Relaxed structures from a DFT study of CH3C(CH3)CH3 adsorbed on Si-terminated tetragonal WSi2(112) precovered with 7.2 N per nm²

They can include metastable forms and reference structures, such as a clean host or a free molecule. Learned potentials proposed many of the starting structures, and made any amorphous part.

A slab (C4H9N9Si60W24), relaxed in rev-vdW-DF2 with the first 48 atoms held:
106
Lattice="12.8777 0 0 -3.2607 9.6582 0 0 0 25" pbc="T T F"
Si 3.079 3.092 6
Si 9.518 3.092 6
Si -0.154 6.311 6
Si 6.285 6.311 6
Si 3.051 9.531 6
Si 9.49 9.531 6
Si 5.51 2.3 6.67
Si 11.949 2.3 6.67
Si 2.276 5.519 6.67
Si 8.715 5.519 6.67
Si -0.957 8.739 6.67
Si 5.482 8.739 6.67
W 1.479 1.485 7.322
W 7.918 1.485 7.322
W 4.685 4.705 7.322
W 11.124 4.705 7.322
W 1.451 7.924 7.322
W 7.89 7.924 7.322
Si 3.887 0.671 7.973
Si 10.326 0.671 7.973
Si 0.654 3.89 7.973
Si 7.093 3.89 7.973
Si 3.86 7.109 7.973
Si 10.299 7.109 7.973
Si 3.085 3.098 8.643
Si 9.524 3.098 8.643
Si -0.148 6.317 8.643
Si 6.29 6.317 8.643
Si 3.057 9.537 8.643
Si 9.496 9.537 8.643
W 5.493 2.283 9.294
W 11.932 2.283 9.294
W 2.26 5.503 9.294
W 8.699 5.503 9.294
W -0.973 8.722 9.294
W 5.465 8.722 9.294
Si 1.462 1.468 9.946
Si 7.901 1.468 9.946
Si 4.668 4.688 9.946
Si 11.107 4.688 9.946
Si 1.435 7.907 9.946
Si 7.874 7.907 9.946
Si 3.893 0.676 10.616
Si 10.332 0.676 10.616
Si 0.66 3.896 10.616
Si 7.099 3.896 10.616
Si 3.866 7.115 10.616
Si 10.304 7.115 10.616
W 3.055 3.078 11.251
W 9.483 3.125 11.327
W -0.117 6.289 11.342
W 6.295 6.308 11.26
W 9.481 9.521 11.264
W 3.049 9.528 11.371
Si 5.48 2.278 11.927
Si 11.912 2.306 11.935
Si 2.293 5.49 11.918
Si 8.7 5.591 11.868
Si -0.94 8.693 11.92
Si 5.499 8.737 11.956
Si 4.668 4.719 12.424
Si 1.452 1.452 12.48
Si 7.932 7.963 12.587
Si 11.198 4.762 12.684
Si 7.96 1.552 12.765
Si 1.526 7.961 12.79
W 3.861 0.72 13.217
W 0.686 3.797 13.232
W 6.982 3.999 13.215
W 3.925 7.087 13.202
W 10.324 7.139 13.188
W 10.371 0.728 13.258
Si 9.418 3.605 13.888
Si -3.164 9.378 13.867
Si 0.21 6.206 14.01
Si 6.441 0.068 14.069
Si 2.692 2.681 14.13
Si 5.952 6.041 14.065
Si -0.871 8.79 14.529
Si 5.285 2.833 14.617
N 8.378 4.798 14.559
Si 5.914 8.62 14.626
Si 11.95 2.377 14.664
Si 3.036 5.314 14.724
N 11.958 0.642 14.824
N 10.213 2.4 14.756
N -1.02 7.092 14.79
N 5.316 1.105 14.866
N 1.311 5.205 14.861
N 4.183 8.587 14.869
N 6.881 7.141 15.049
N 3.762 3.707 15.085
Si 8.588 6.488 15.14
H -1.762 5.73 16.644
H 9.929 4.415 16.906
C 9.062 6.43 16.993
H -2.487 8.175 16.986
C 10.216 5.437 17.203
H 8.68 8.581 17.275
H 7.485 4.957 17.418
C 9.464 7.832 17.472
H 6.985 6.647 17.694
C 7.827 5.944 17.771
H 10.478 5.407 18.275
H 9.649 7.816 18.56
H 8.091 5.843 18.839

A slab (C4H9N9Si60W24), relaxed in rev-vdW-DF2 with the first 48 atoms held:
106
Lattice="12.8777 0 0 -3.2607 9.6582 0 0 0 25" pbc="T T F"
Si 3.079 3.092 6
Si 9.518 3.092 6
Si -0.154 6.311 6
Si 6.285 6.311 6
Si 3.051 9.531 6
Si 9.49 9.531 6
Si 5.51 2.3 6.67
Si 11.949 2.3 6.67
Si 2.276 5.519 6.67
Si 8.715 5.519 6.67
Si -0.957 8.739 6.67
Si 5.482 8.739 6.67
W 1.479 1.485 7.322
W 7.918 1.485 7.322
W 4.685 4.705 7.322
W 11.124 4.705 7.322
W 1.451 7.924 7.322
W 7.89 7.924 7.322
Si 3.887 0.671 7.973
Si 10.326 0.671 7.973
Si 0.654 3.89 7.973
Si 7.093 3.89 7.973
Si 3.86 7.109 7.973
Si 10.299 7.109 7.973
Si 3.085 3.098 8.643
Si 9.524 3.098 8.643
Si -0.148 6.317 8.643
Si 6.29 6.317 8.643
Si 3.057 9.537 8.643
Si 9.496 9.537 8.643
W 5.493 2.283 9.294
W 11.932 2.283 9.294
W 2.26 5.503 9.294
W 8.699 5.503 9.294
W -0.973 8.722 9.294
W 5.465 8.722 9.294
Si 1.462 1.468 9.946
Si 7.901 1.468 9.946
Si 4.668 4.688 9.946
Si 11.107 4.688 9.946
Si 1.435 7.907 9.946
Si 7.874 7.907 9.946
Si 3.893 0.676 10.616
Si 10.332 0.676 10.616
Si 0.66 3.896 10.616
Si 7.099 3.896 10.616
Si 3.866 7.115 10.616
Si 10.304 7.115 10.616
W 3.055 3.081 11.237
W 9.486 3.121 11.335
W -0.131 6.291 11.335
W 6.3 6.314 11.271
W 9.481 9.518 11.256
W 3.056 9.523 11.374
Si 5.467 2.275 11.947
Si 11.911 2.312 11.933
Si 2.29 5.487 11.918
Si 8.708 5.583 11.873
Si -0.925 8.699 11.928
Si 5.495 8.74 11.949
Si 4.667 4.712 12.407
Si 1.466 1.462 12.455
Si 7.931 7.994 12.562
Si 11.189 4.752 12.701
Si 7.96 1.539 12.771
Si 1.518 7.976 12.791
W 3.835 0.694 13.201
W 0.691 3.8 13.228
W 6.971 3.975 13.206
W 3.928 7.082 13.206
W 10.355 7.157 13.234
W 10.38 0.721 13.258
Si -3.091 9.428 13.82
Si 9.405 3.579 13.926
Si 0.248 6.205 13.993
Si 6.437 0.056 14.076
Si 5.918 5.998 14.086
Si 2.655 2.622 14.183
Si 5.268 2.777 14.584
Si 5.93 8.609 14.637
Si 11.961 2.383 14.65
N 8.359 4.71 14.682
Si 3.05 5.28 14.708
N -0.997 7.063 14.738
N 12.009 0.648 14.796
N 10.228 2.374 14.766
Si 8.526 6.446 14.829
Si -0.832 8.812 14.832
N 5.306 1.059 14.902
N 1.329 5.2 14.864
N 4.195 8.569 14.861
N 3.76 3.673 15.073
N 6.871 7.087 15.092
H 1.223 1.462 16.597
H 3.012 1.544 16.725
C -1.051 9.165 16.726
H 9.668 8.836 16.922
H 1.147 9.09 16.91
C 2.114 0.995 17.049
H -2.222 7.342 17.018
H 0.338 7.505 17.134
C -2.261 8.41 17.285
C 0.254 8.588 17.317
H 2.032 1.132 18.142
H -2.26 8.482 18.388
H 0.253 8.745 18.41

A slab (N9Si60W24), relaxed in rev-vdW-DF2 with the first 48 atoms held:
93
Lattice="12.8777 0 0 -3.2607 9.6582 0 0 0 25" pbc="T T F"
Si 3.079 3.092 6
Si 9.518 3.092 6
Si -0.154 6.311 6
Si 6.285 6.311 6
Si 3.051 9.531 6
Si 9.49 9.531 6
Si 5.51 2.3 6.67
Si 11.949 2.3 6.67
Si 2.276 5.519 6.67
Si 8.715 5.519 6.67
Si -0.957 8.739 6.67
Si 5.482 8.739 6.67
W 1.479 1.485 7.322
W 7.918 1.485 7.322
W 4.685 4.705 7.322
W 11.124 4.705 7.322
W 1.451 7.924 7.322
W 7.89 7.924 7.322
Si 3.887 0.671 7.973
Si 10.326 0.671 7.973
Si 0.654 3.89 7.973
Si 7.093 3.89 7.973
Si 3.86 7.109 7.973
Si 10.299 7.109 7.973
Si 3.085 3.098 8.643
Si 9.524 3.098 8.643
Si -0.148 6.317 8.643
Si 6.29 6.317 8.643
Si 3.057 9.537 8.643
Si 9.496 9.537 8.643
W 5.493 2.283 9.294
W 11.932 2.283 9.294
W 2.26 5.503 9.294
W 8.699 5.503 9.294
W -0.973 8.722 9.294
W 5.465 8.722 9.294
Si 1.462 1.468 9.946
Si 7.901 1.468 9.946
Si 4.668 4.688 9.946
Si 11.107 4.688 9.946
Si 1.435 7.907 9.946
Si 7.874 7.907 9.946
Si 3.893 0.676 10.616
Si 10.332 0.676 10.616
Si 0.66 3.896 10.616
Si 7.099 3.896 10.616
Si 3.866 7.115 10.616
Si 10.304 7.115 10.616
W 3.058 3.072 11.25
W 9.486 3.118 11.334
W -0.134 6.296 11.348
W 6.294 6.316 11.264
W 9.485 9.517 11.264
W 3.05 9.526 11.375
Si 5.486 2.281 11.93
Si 11.91 2.313 11.938
Si 2.284 5.484 11.93
Si 8.695 5.578 11.867
Si -0.93 8.703 11.912
Si 5.493 8.742 11.951
Si 4.664 4.715 12.41
Si 1.455 1.458 12.481
Si 7.923 7.994 12.548
Si 11.183 4.758 12.705
Si 7.962 1.55 12.772
Si 1.528 7.959 12.787
W 3.864 0.718 13.218
W 0.685 3.802 13.232
W 6.974 3.985 13.199
W 3.927 7.086 13.202
W 10.325 7.151 13.212
W 10.372 0.724 13.261
Si 9.396 3.587 13.935
Si -3.119 9.414 13.858
Si 0.206 6.2 14.03
Si 6.438 0.075 14.071
Si 2.692 2.681 14.134
Si 5.916 6.008 14.079
Si 5.297 2.846 14.638
Si 5.9 8.601 14.615
Si -0.858 8.807 14.553
Si 11.955 2.372 14.672
N 8.366 4.719 14.706
Si 3.017 5.309 14.715
N 11.966 0.634 14.812
N 10.219 2.374 14.76
Si 8.51 6.452 14.816
N -1.013 7.109 14.793
N 5.307 1.113 14.859
N 1.302 5.213 14.894
N 4.17 8.584 14.872
N 3.761 3.71 15.085
N 6.864 7.093 15.095
